Calculated properties

Calculations on the reaction O-Al(OMe)2* + H2O → O-Al(OH)(OMe)* + MeOH (co-reactant's ligand exchange; following O-H* + Al(OMe)3 → O-Al(OMe)2* + MeOH; the grafted Al is bonded to one O and one OH of the surface) on α-cristobalite SiO2(101) with 4.9 single silanols per nm² (1.63 nm² cell) with rev-vdW-DF2//r²SCAN+rVV10 (remark: not checked against measurements) yield an adsorption energy prior to reaction (negative values indicate binding) of -1.00 eV, a reaction energy from separated reactants to separated products of 1.04 eV, a ΔE from infinitely separated reactants to infinitely separated products for the best of the sites tested of 0.00 eV, a reaction energy ΔE from non-interacting reactants to adsorbed products, desorption not included of -0.72 eV and a desorption energy of the gas-phase product of 1.76 eV.